Calculated properties

DFT-r2SCAN run on La3Pb in Pm-3m, no. 221 finished: first-step mass gain due to Mg uptake = 1.0 %
DFT-r2SCAN run on Ca2ScO3 in Immm finished: first-step mass gain due to Mg uptake = 14.0 %
DFT-r2SCAN run on Ga8BiAs7 in F-43m finished: first-step mass gain due to Mg uptake = 19.8 %
DFT-r2SCAN run on Ca2YO3 in Immm, no. 71 finished: first-step mass gain due to Mg uptake = 3.7 %